PdSe4Cl2 [I4mm] by DFT-HSE06 => theoretical band gap 0.9 eV